## tetragonal YPdAs (No. 129)
r2SCAN results
lattice constant a: 4.125 Å
lattice constant c: 6.949 Å

## orthorhombic Cs₂Cu₂SSe (No. 38)
HSE06 results
lattice constant a: 5.234 Å
lattice constant b: 5.449 Å
lattice constant c: 15.27 Å

## tetragonal Ca₃LaPd₄ (No. 123)
r2SCAN results
lattice constant a: 3.568 Å
lattice constant c: 14.07 Å

## hexagonal YbHg₂ (No. 191), La dopant on an Yb site, 1 in 12
r2SCAN results
lattice constant a: 4.914 Å
lattice constant c: 3.518 Å
mean distance from the doped site to its 14 nearest neighbours: 3.394 Å
change in volume per atom: 0.921 %

## tetragonal ZrIn₂Ga (No. 123)
r2SCAN results
lattice constant a: 4.186 Å
lattice constant c: 4.725 Å

## YRh2PtB (P2/m), Hf substituting for Y, 1 in 6
r2SCAN results
lattice constant a: 4.191 Å
lattice constant b: 4.204 Å
lattice constant c: 4.204 Å
mean distance from the doped site to its 12 nearest neighbours: 2.889 Å
change in volume per atom: -0.635 %

## tetragonal Cs₃MnH₅ (No. 140)
r2SCAN results
lattice constant a: 8.330 Å
lattice constant c: 12.57 Å

## NpIr2 (Fd-3m)
PBEsol results
lattice constant a: 7.453 Å
measured: a = 7.509 Å (cubic Laves phase (MgCu2 type))

## tetragonal VNbO₄ (No. 113)
r2SCAN results
lattice constant a: 4.679 Å
lattice constant c: 6.036 Å

## BaCu2Al3 (P6/mmm)
r2SCAN results
lattice constant a: 5.646 Å
lattice constant c: 4.167 Å

## trigonal RuRh₃Co₂ (No. 156)
r2SCAN results
lattice constant a: 2.659 Å
lattice constant c: 12.61 Å
density: 11.35 g/cm³
mean distance to the nearest neighbour: 2.551 Å
shortest distance between two atoms: 2.438 Å

## body-centered cubic Au, substitutional Ni, 3.12% Ni
r2SCAN results
lattice constant a: 3.266 Å
mean distance from the doped site to its 8 nearest neighbours: 2.720 Å
change in volume per atom: -0.772 %

## trigonal Ca₂Bi₂Se₅ (No. 164), Sr dopant on a Ca site, 1 in 8
r2SCAN+D3(BJ) results
lattice constant a: 4.175 Å
lattice constant c: 16.64 Å
mean distance from the doped site to its 6 nearest neighbours: 3.029 Å
change in volume per atom: 0.893 %

## orthorhombic Mg₂Cu (No. 70)
r2SCAN results
lattice constant a: 5.203 Å
lattice constant b: 8.949 Å
lattice constant c: 18.21 Å
measured: a = 5.29, c = 18.33 Å (on the paper's own axes)

## cubic TiNi₄Cu (No. 216), Ag dopant on a Cu site, 1 in 4
r2SCAN results
lattice constant a: 6.558 Å
mean distance from the doped site to its 16 nearest neighbours: 2.778 Å
change in volume per atom: 1.431 %

## Ca3CoRhO6 (R-3c), In substituting for Rh, 1 in 4
r2SCAN results
lattice constant a: 9.197 Å
lattice constant c: 10.79 Å
mean distance from the doped site to its 6 nearest neighbours: 2.112 Å
change in volume per atom: 2.029 %

## orthorhombic Cs₂GeAs₂ (No. 72), Ba dopant on a Cs site, 12.5% Ba
r2SCAN results
lattice constant a: 7.562 Å
lattice constant b: 14.48 Å
lattice constant c: 6.668 Å
mean distance from the doped site to its 10 nearest neighbours: 3.705 Å
change in volume per atom: -2.548 %

## tetragonal MoOBr₄ (No. 79), F dopant on an O site, 1 in 5
r2SCAN+rVV10 results
lattice constant a: 8.930 Å
lattice constant c: 3.865 Å
mean distance from the doped site to its nearest neighbour: 2.019 Å
change in volume per atom: -0.695 %

## monoclinic TiMo₆Co (No. 12)
r2SCAN results
lattice constant a: 9.829 Å
lattice constant b: 3.135 Å
lattice constant c: 8.811 Å

## monoclinic Ag₂Al (No. 10), Hg dopant on an Ag site (next to 10 Ag and 2 Al), 1 in 16
r2SCAN results
lattice constant a: 5.012 Å
lattice constant b: 2.891 Å
lattice constant c: 7.109 Å
mean distance from the doped site to its 12 nearest neighbours: 2.906 Å
change in volume per atom: 1.149 %

## VCr2 (I4/mmm)
PBEsol results
lattice constant a: 2.857 Å
lattice constant c: 8.605 Å
density: 7.326 g/cm³
mean distance to the nearest neighbour: 2.460 Å
shortest distance between two atoms: 2.441 Å

## orthorhombic YVO₄ (No. 63)
r2SCAN results
lattice constant a: 5.781 Å
lattice constant b: 8.640 Å
lattice constant c: 7.164 Å

## zinc-blende CdSe (No. 216), Bi dopant on a Cd site, 1 in 16
r2SCAN results
lattice constant a: 6.189 Å
mean distance from the doped site to its 4 nearest neighbours: 2.848 Å
change in volume per atom: 2.764 %

## TiGe2 (P21/m)
r2SCAN results
lattice constant a: 3.654 Å
lattice constant b: 3.675 Å
lattice constant c: 7.406 Å
density: 6.654 g/cm³
mean distance to the nearest neighbour: 2.602 Å
mean distance from Ge to its 8 nearest neighbours: 2.701 Å
measured: TiGe2 (TiSi2 type, Fddd): density 6.69 g/cm³ (X-ray)